| crystal | symmetry | system | functional | strain perpendicular to the (11-20) plane [%] |
|---|---|---|---|---|
| ScGaO3 | P63/mmc | -1.2% biaxial strain in the (11-20) plane | r2SCAN meta-GGA | 1.198 |
| t-Te | - | +0.75% biaxial strain in the (11-20) plane | PBE+D3(BJ) | -0.598 |
| InSn | P63/mmc | -0.5% biaxial strain in the (11-20) plane | DFT (PBEsol) | 0.770 |
| ordered Cd0.5Mg0.5SnO3 | R3 | -1.2% biaxial strain in the (11-20) plane | DFT (PBE) | 0.904 |
| α-Ti3C2Si | - | -0.75% biaxial strain in the (11-20) plane | DFT (PBE) | 0.411 |
| calcite-type NaNO3 | - | +1.5% biaxial strain in the (11-20) plane | DFT (PBE) | -0.931 |
| Au3InSn4 | P-3m1 | -2.25% biaxial strain in the (11-20) plane | DFT (PBEsol) | 2.883 |
| MoB2 | P63/mmc | +4.5% biaxial strain in the (11-20) plane | DFT (PBEsol) | -2.140 |
| ordered CdS0.5Se0.5 | P3m1 | +2.25% biaxial strain in the (11-20) plane | DFT (PBEsol) | -2.380 |
| hexagonal Mg2Ni | - | +2.4% biaxial strain in the (11-20) plane | DFT (PBE) | -1.623 |
| Li3Al2 | R-3m | +2.4% biaxial strain in the (11-20) plane | r2SCAN meta-GGA | -0.256 |
| Fe2CoNi | P-6m2 | +2% biaxial strain in the (11-20) plane | DFT (PBEsol) | -1.635 |